Simulation summary

AlWCO in P3m1, #156, keeping the AlWCN lattice by LAK → DOS near EF (about ±0.2 eV) 0.504 states/eV per atom, ⟨vF⟩ 2.703 10⁵ m/s
rhombohedral Sb in R-3m, #166, +2% (10-10) biaxial strain by PBE (remark: doubtful) → DOS near EF (about ±0.2 eV) 0.088 states/eV per atom, Drude ħω_p (rms average over x, y and z) 1.914 eV, direction-averaged ρλ 109.6 10⁻¹⁶ Ω m²
WC-type NbN in P-6m2, #187, under 3 GPa by PBE → DOS near EF (about ±0.2 eV) 0.115 states/eV per atom
LuPO3 in R-3c, #167, keeping the LuBO3 lattice by r2SCAN → DOS near EF (about ±0.2 eV) 0.637 states/eV per atom
SrSnP (strontium tin phosphide) in P4/nmm, #129 by r2SCAN → DOS near EF (about ±0.2 eV) 0.263 states/eV per atom
rocksalt NbC in Fm-3m, #225, +1% (001) biaxial strain by r2SCAN → DOS near EF (about ±0.2 eV) 0.360 states/eV per atom, ⟨vF⟩ 8.347 10⁵ m/s, Drude ħω_p (rms average over x, y and z) 7.562 eV, Drude plasma frequency for light polarized in the basal plane 7.558 eV, unscreened plasma frequency along c 7.572 eV, direction-averaged ρλ 7.231 10⁻¹⁶ Ω m²
C15 HfZn2 in Fd-3m, #227, +1.6% (001) biaxial strain by r2SCAN → DOS near EF (about ±0.2 eV) 1.050 states/eV per atom, strain energy 5.652 meV/atom, mean in-plane stress σ∥ (positive = tensile) 3.378 GPa
NiWMoAl in F-43m by PBE → DOS near EF (about ±0.2 eV) 0.828 states/eV per atom, ⟨vF⟩ 3.087 10⁵ m/s
Li-Cd compound LiCd in Fd-3m, #227, keeping the LiAl lattice by PBE → DOS near EF (about ±0.2 eV) 0.297 states/eV per atom, ⟨vF⟩ 11.01 10⁵ m/s
Au by vdW-DF2 → DOS near EF (about ±0.2 eV) 0.299 states/eV per atom, ⟨vF⟩ 13.47 10⁵ m/s, modulus of rigidity (Hill average) 13.04 GPa, Young's modulus (Voigt–Reuss–Hill average) 37.67 GPa, second-order elastic constant C11 120.2 GPa, second-order elastic constant C12 111.2 GPa; vs experiment: shear modulus = 27.5 GPa, Young's modulus = 79 GPa (annealed), C11 = 192.44 GPa (single crystal, 296.5 K), C12 = 163.8 GPa (single crystal)
HfZrCO in P4/mmm, #123, keeping the HfZrCN lattice by PBEsol → DOS near EF (about ±0.2 eV) 0.351 states/eV per atom, ⟨vF⟩ 7.644 10⁵ m/s, Drude ħω_p (rms average over x, y and z) 6.900 eV, Drude plasma frequency for light polarized in the basal plane 6.839 eV, unscreened plasma frequency along c 7.021 eV, direction-averaged ρλ 8.384 10⁻¹⁶ Ω m²
NbMoN2 (niobium molybdenum nitride) in Imm2, #44 by PBE → DOS near EF (about ±0.2 eV) 0.376 states/eV per atom, ⟨vF⟩ 4.742 10⁵ m/s